Calculated properties

tetragonal Ca4BiTe2Br in I4/mmm; PET-OMAD-S (machine-learned potential); formation enthalpy: -1.51 eV per atom
tetragonal MgCu2SiS4 in I-42m; PET-OMAD-S (machine-learned potential); formation enthalpy: -0.75 eV per atom
Cd6S2SeTe3 in Cm; DFT (PBEsol); formation enthalpy: -0.46 eV per atom
monoclinic Ba3Zn2Ge4 in C2/m; r²SCAN+rVV10; formation enthalpy: -0.64 eV per atom
cubic Ta6SnPb in F4_132; SevenNet-0 (machine-learned potential); formation enthalpy: 0.07 eV per atom
Ta4W3Mo4 in C2/m; r²SCAN+SOC (remark: doubtful: it includes the strain energy of another functional's geometry); formation enthalpy: -0.10 eV per atom
triclinic La2YIn3Se4S2 in P-1; SevenNet-l3i5 (machine-learned potential); formation enthalpy: -1.35 eV per atom
monoclinic Ca2Ag3AuGe2S4Se4 in P2; r2SCAN meta-GGA; formation enthalpy: -0.75 eV per atom
orthorhombic Pt2Co3Cu3 in C222; MACE-MPA-0 (machine-learned potential); formation enthalpy: 0.00 eV per atom
orthorhombic Hf3Co2CuAu2 in Ama2; r2SCAN meta-GGA; formation enthalpy: -0.38 eV per atom
Ag4Zn2Ga5 in C2/m; MACE-MPA-0 (machine-learned potential); formation enthalpy: -0.02 eV per atom
tetragonal ordered Hf0.5Ti1.5P in I4mm; DFT (PBEsol); formation enthalpy: -1.17 eV per atom
orthorhombic Nb3Ir5 in Amm2; optB88-vdW (remark: doubtful: it includes the strain energy of another functional's geometry); formation enthalpy: -0.52 eV per atom
orthorhombic CaAu5GaGe in Imm2; DFT-LDA (remark: doubtful: it includes the strain energy of another functional's geometry); formation enthalpy: -0.32 eV per atom
Na3AsS4 in Pmn21; AM05; formation enthalpy: -0.70 eV per atom
BaAg2GaSn in P4/nmm; HSE06 hybrid DFT; formation enthalpy: -0.34 eV per atom
orthorhombic Zr4Ti2NbBi in Amm2; DFT-LDA (remark: doubtful: it includes the strain energy of another functional's geometry); formation enthalpy: -0.03 eV per atom
La2Y2PtCu3 in Pmm2; r2SCAN meta-GGA; formation enthalpy: -0.48 eV per atom
orthorhombic copper metasilicate in Pmma; rev-vdW-DF2 (remark: not the ground state); formation enthalpy: -1.96 eV per atom
monoclinic Cu2GeS3 in Cc; DFT (PBEsol); formation enthalpy: -0.37 eV per atom [observed: formation enthalpy -226 kJ/mol (298 K, EMF)]
Pd2ZnIn2 in P4/mbm; rev-vdW-DF2 (remark: doubtful: it includes the strain energy of another functional's geometry); formation enthalpy: -0.39 eV per atom
Ca4Al2N in I41/amd; PET-OMAD-S (machine-learned potential); formation enthalpy: -0.54 eV per atom
CoRhNi4Si6 in I4/mmm; MACE-MPA-0 (machine-learned potential); formation enthalpy: -0.34 eV per atom
Pd3B2 in R-3c; BLYP (remark: doubtful: it includes the strain energy of another functional's geometry); formation enthalpy: -0.03 eV per atom
tetragonal yttrium platinum borocarbide in I4/mmm; MS0 (remark: doubtful: it includes the strain energy of another functional's geometry); formation enthalpy: -0.68 eV per atom
tetragonal HfIrGa5 in P4/mmm; SCAN+rVV10 (remark: doubtful: it includes the strain energy of another functional's geometry); formation enthalpy: -0.50 eV per atom
rhombohedral MgAl2SnO6 in R3; OFR2; formation enthalpy: -2.60 eV per atom
BaAg2Sn2 in I4/mmm; DFT (PBEsol); formation enthalpy: -0.45 eV per atom
monoclinic Ba3Sr3ZrO8 in C2/m; SevenNet-l3i5 (machine-learned potential); formation enthalpy: -2.76 eV per atom
orthorhombic CaAg2GeF8 in Cmmm; HSE06 hybrid DFT; formation enthalpy: -2.45 eV per atom
Sr2Ag2Ga in C2/c; PET-OMAD-S (machine-learned potential); formation enthalpy: -0.31 eV per atom
tetragonal YRuZn2 in I4/mmm; DFT-LDA (remark: doubtful: it includes the strain energy of another functional's geometry); formation enthalpy: -0.26 eV per atom